Computed values

r2SCAN+SOC gives MgY2Sc (space group P4mm) a density of states within about 0.4 eV of the Fermi energy of 1.337 states/eV per atom.
HSE03 gives Ba4GeP (space group Fddd) a density of states within about 0.4 eV of the Fermi energy of 0.488 states/eV per atom.
r2SCAN meta-GGA predicts that the (001) surface of orthorhombic Y-Sc-Ir compound YScIr (space group Pnma) (12.8-Å-thick slab) has a surface energy per unit area of 1.20 J/m^2.
PET-OMat-S (machine-learned potential) gives monoclinic indium gallium arsenide InGa<sub>4</sub>As<sub>5</sub> (space group Cm) a formation energy of -0.30 eV atom⁻¹.
r2SCAN+D4 gives the (11-20) surface of trigonal InSiO<sub>3</sub> (space group P-31m) (9.5-Å-thick slab) an ionization energy of 7.43 eV.
HSE06 hybrid DFT predicts that Ge substituting for Bi (next to 8 Bi and 4 Sr) in SrCaBi6 (space group P4/mmm) (1 in 24) (remark: doubtful) has a density of states within about 0.4 eV of the Fermi energy of 0.437 states/eV per atom.
TM gives the (110) surface of L21 HfNi<sub>2</sub>Al (10.6-Å-thick slab) a WF of 4.19 eV.
r2SCAN meta-GGA predicts that the neutral tin vacancy in hexagonal Sc-Ir-Co-Sn compound Sc<sub>3</sub>Ir<sub>2</sub>CoSn<sub>3</sub> (space group P-62m) (supercell size: 27 atoms, reference: pure elements) has a formation energy E<sub>f</sub> of 2.77 eV.
GGA-PBEsol predicts that the (100) surface of monoclinic rhodium silver telluride RhAgTe<sub>4</sub> (space group P2/m) (15.4-Å-thick slab) has a density of states within about 0.2 eV of the Fermi energy of 0.419 states/eV per atom.
GGA-PBEsol gives the (10-10) surface of hexagonal Pt-Ag compound PtAg<sub>5</sub> (space group P-62m) (8.5-Å-thick slab) a density of states within about 0.2 eV of the Fermi energy of 0.327 states/eV per atom.
SG4 gives monoclinic Au-Ag-Sn compound Au<sub>4</sub>Ag<sub>3</sub>Sn<sub>2</sub> (space group C2/m) (remark: doubtful: it includes the strain energy of another functional's geometry) a formation energy of -0.11 eV atom⁻¹.
HISS predicts that tetragonal Yb-Ni-Sn-Pb compound Yb<sub>2</sub>Ni<sub>4</sub>SnPb (space group P4/mmm) has a calculated band gap of 0.00 eV.
r2SCAN meta-GGA predicts that the (001) surface of orthorhombic IrPTe (space group Pbca) (6.1-Å-thick slab) has a conduction band minimum below the vacuum level of 4.24 eV.
rev-vdW-DF2 predicts that a neutral lanthanum antisite on the aluminum site (4-fold site) in tetragonal La-Pt-Al-Sn compound La<sub>2</sub>Pt<sub>4</sub>Al<sub>3</sub>Sn (space group P-4m2) (supercell size: 30 atoms) has a density of states within about 0.4 eV of the Fermi energy of 0.573 states/eV per atom.
HSE06 hybrid DFT predicts that a (111) film of Mn3Rh (about 8 Å thick, with Fe for the outermost Mn) (remark: doubtful: the cells may be in different spin or electronic states, so their differences needn't come from the stated change) has a WF of 4.53 eV.
HSE06 hybrid DFT predicts that Cd substituting for Ag in K2AgSb (space group Cmcm) (1 in 8) (remark: doubtful: it includes the strain energy of another functional's geometry) has a substitution energy of 0.87 eV.
HSE06 hybrid DFT predicts that cubic PtSbAs (space group P2<sub>1</sub>3) has a conduction-band effective mass of 0.10 m0.
r2SCAN+rVV10 predicts that rhodium-site platinum in a sheet of rhodium aluminum chloride RhAlCl<sub>6</sub> (1 of 4 replaced) has an ionization energy of 6.39 eV.
r2SCAN meta-GGA gives zinc-site vanadium (4-fold site) in hexagonal zinc molybdenum oxide Zn<sub>2</sub>Mo<sub>3</sub>O<sub>8</sub> (space group P6<sub>3</sub>mc) (1 of 4 replaced) (remark: doubtful: two programs disagree under PBEsol) a highest spin magnetic moment among all atomic sites of 1.784 Bohr magnetons.
HLE16 predicts that the (11-20) surface of rhombohedral zirconium nitride Zr<sub>3</sub>N<sub>4</sub> (space group R-3m) (8.5-Å-thick slab) has an ionization energy of 4.15 eV.
GGA-PBEsol predicts that the (110) surface of cubic cobalt nickel zinc germanide CoNiZnGe (space group F-43m) (8.1-Å-thick slab) has a calculated band gap of 0.00 eV.
GGA-PBEsol predicts that the (001) surface of orthorhombic Pt-Pd-Ga compound Pt<sub>6</sub>Pd<sub>5</sub>Ga (space group Immm) (17.5-Å-thick slab) has a density of states within about 0.2 eV of the Fermi energy of 1.373 states/eV per atom.
r2SCAN meta-GGA gives the (010) surface of monoclinic indium gallium phosphide InGaP<sub>2</sub> (space group Cm) (10.0-Å-thick slab) a surface energy per unit area of 0.77 J/m^2.
GGA-PBEsol predicts that platinum-site gallium in orthorhombic Mn-Co-Pt-Ni compound MnCo<sub>3</sub>PtNi<sub>3</sub> (space group Pmm2) (1 of 4 replaced) has a substitution energy of -0.76 eV.
r2SCAN meta-GGA predicts that tetragonal Ca-Mg compound Ca<sub>5</sub>Mg (space group P4/mmm) has a volume of 39.3 Å³ per atom.
GGA-PBEsol predicts that zirconium-site yttrium (6-fold site) in Zr<sub>3</sub>AlC<sub>2</sub> MAX phase (1 of 18 replaced) has a density of states within about 0.4 eV of the Fermi energy of 0.349 states/eV per atom.
PET-OMAD-S (machine-learned potential) gives nitrogen-site phosphorus (next to 1 Al, 4 Sc and 1 Y) in orthorhombic yttrium scandium aluminum nitride YSc<sub>2</sub>AlN<sub>4</sub> (space group Cmmm) (1 of 16 replaced) a substitution energy of 3.21 eV.
HSE06+D3 gives AlInGa6Te6S2 (space group Cm) a volume of 29.3 Å³ per atom.
GGA-PBEsol predicts that aluminum-site gallium (site 2 of 5) in monoclinic Co-Al compound CoAl<sub>7</sub> (space group P2/m) (1 of 28 replaced) has a density of states within about 0.4 eV of the Fermi energy of 0.463 states/eV per atom.
BEEF-vdW gives AlB2-type YB2 (space group P6/mmm) a density of states within about 0.4 eV of the Fermi energy of 0.326 states/eV per atom.
GGA-PBEsol gives a CaPtH4(100) slab (space group Immm, no. 71) (7.7 Å thick) an ionization energy of 5.25 eV.
DFT-LDA gives the (001) surface of tetragonal strontium palladium silicide SrPd<sub>4</sub>Si<sub>2</sub> (space group P4<sub>2</sub>/mnm) (5.6-Å-thick slab) a WF of 3.75 eV.